First-principles data

| formula | case | theory | remark | result |
|---|---|---|---|---|
| 2H-AlN | N_Al, charge +2, atom: N with 4 N at 1.57 to 1.58 Å, part of the defect | DFT-r2SCAN | - | Bader charge of N (ground state) 0.14 e; change in the Bader charge of N (from the perfect crystal) 2.54 e |
| dimerized (100) surface of Si0.5Ge0.5 with (2×1) periodicity and one hydrogen atom adsorbed on each dimer atom | F atom (in F4S, which has no bond to the surface; bonded to S; F-S 1.69 Å; one of 2 alike) of reacted SF6 (split into F4S (with no bond to the surface) and 2 × F (on Si)), coverage 0.82 per nm² | r2SCAN on r2SCAN+rVV10 geometries | one random arrangement of the alloy; other products may be lower; less sure, as electrons probably drifted into a level that the hole pulls down | Bader charge of F (with the core hole, counting its charge) 0.03 e; adsorbate's gain of Bader electrons with the core hole (which overstates the charge transfer) 0.13 |